Calculated properties

Calculations on a Ni atom (in C3NiO3; bonded to 3 C, and to 3 Ir of the surface) of the adsorbed product of the step Ni(CO)4 → Ni(CO)3* + CO* on clean (111) surface of iridium (coverage 0.98 per nm²) with r2SCAN ΔSCF on r2SCAN+rVV10 geometries (remark: its lab check passed, but had no case like this; its calibration, in a metal, may not carry over; the product may have lower forms; less sure for a transition metal in a compound) yield a Ni 2p3/2 binding energy (referenced to the Fermi level, calibrated to one measured line) of 852.94 eV.

Calculations on a Ni atom (in C3NiO3; bonded to 3 C, and to N of the surface) of the adsorbed product of the step Ni(CO)4 → Ni(CO)3* + CO on (0001) face of beta-Si3N4 bearing 6.0 NH2 and 6.0 NH species per square nanometre (coverage 0.67 per nm²) with r2SCAN ΔSCF on r2SCAN+rVV10 geometries (remark: its lab check passed, but had no case like this; its calibration, in a metal, may not carry over; the product may have lower forms; less sure for a transition metal in a compound) yield an E_B(Ni 2p3/2) (adsorbate-free surface E_vac = 0, calibrated to one experimental line) of 858.73 eV.

Calculations on a Ni atom (in C5H5Ni; bonded to 5 C, and to 3 Si of the surface) of the adsorbed product of the step Si-H* + NiCp2 → Si-Ni(C5H5)* + CpH on Si(100)-(2×1):H with H–Si–Si–H dimers (coverage 0.85 per nm²) with r2SCAN ΔSCF on r2SCAN+rVV10 geometries (remark: its lab check passed, but had no case like this; its calibration, in a metal, may not carry over; the product may have lower forms; less sure for a transition metal in a compound) yield an E_B(Ni 2p3/2) (adsorbate-free surface E_vac = 0, calibrated to one experimental line) of 858.15 eV.

With RPBE ΔSCF on r2SCAN+rVV10 geometries, we obtain for a surface Ni atom (bonded to 9 Ni, and to O of the adsorbate; 0.1 Å above the adsorbate-free surface's top heavy atom; one of 2 alike) beside the adsorbed product of the step MoO2Cl2 → MoO2Cl* + Cl* on clean (111) surface of nickel (coverage 1.20 per nm²) (remark: its lab check passed, but had no case like this; its calibration, in a metal, may not carry over; the product may have lower forms; about the mean of a spin-split line) a Ni 2p3/2 binding energy (referenced to the Fermi level, calibrated to one measured line) of 852.02 eV.

With PBEsol ΔSCF on r2SCAN+rVV10 geometries, we obtain for a surface Ni atom (bonded to 4 Si, and to C of the adsorbate; 0.1 Å above the adsorbate-free surface's top heavy atom) beside intact adsorbed CpH on clean NiSi(010) slab (Miller indices referred to the Pnma cell with b shortest) (coverage 0.89 per nm²) (remark: its lab check passed, but had no case like this; the thin slab distorts; the surface is metastable, as it has a lower form; its calibration, in a metal, may not carry over) a Ni 2p3/2 binding energy (referenced to the Fermi level, calibrated to one measured line) of 852.88 eV.